First-principles data

r2SCAN ΔSCF on r2SCAN+rVV10 geometries gives a surface Ir atom (bonded to 9 Ir, and to O of the adsorbate; level with the adsorbate-free surface's top heavy atom) beside intact adsorbed H2O2 on bare Ir(111) slab (adsorbate coverage of 0.98 per nm²) (remark: at best metastable, as a reacted form is lower) an Ir 4f7/2 BE (vs. EF, one-point calibration to experiment) of 60.66 eV, an Ir 4f7/2 BE shift from the substrate signal of -0.15 eV, an initial-state part of BE(Ir 4f7/2) − BE(substrate Ir 4f7/2) of -0.17 eV and an Ir 4f7/2 core-level shift from the substrate line (final-state part only) of 0.02 eV.